With r²SCAN+rVV10, we obtain for monoclinic (P21/c) ZrO2 with Ta on 12.5% of the cation sites and compensating vacancies on 3.12% of the cation sites (stress-free, one quasi-random Zr27Ta4O64 cell) (remark: not checked against measurements) a Hill bulk modulus, BH of 164 GPa and a shear modulus (Voigt–Reuss–Hill average) of 89 GPa.
With r2SCAN, we obtain for Y,Nb-codoped polar orthorhombic ZrO2 (Pca2₁) with 3.12% Y and 3.12% Nb on the cation sites (zero stress, one Zr30YNbO64 special quasirandom structure (SQS)) (remark: not checked against measurements) a Hill bulk modulus, BH of 199 GPa and a shear modulus (Voigt–Reuss–Hill average) of 104 GPa.